Relaxed structures from a DFT study of a free-standing 0.8 nm diameter [110] nanowire of W (Im-3m); 14 atoms per repeat

They can include metastable forms, forms that only their symmetry keeps from distorting, and reference structures, such as a clean host or a free molecule. Many lattices were held, and may come from another functional.

A wire (14 W atoms, spin-polarized), relaxed in r2SCAN:
14
Lattice="4.487 0 0 0 18.9 0 0 -9.45 16.3679" pbc="T F F"
W 0 2.482 6.1
W 2.244 3.918 6.07
W 0 5.532 6.07
W 2.244 6.968 6.099
W 0 1.039 8.184
W 2.244 2.341 8.184
W 0 3.965 8.184
W 2.244 5.485 8.184
W 0 7.109 8.184
W 2.244 8.411 8.184
W 0 2.482 10.268
W 2.244 3.918 10.298
W 0 5.532 10.298
W 2.244 6.968 10.268
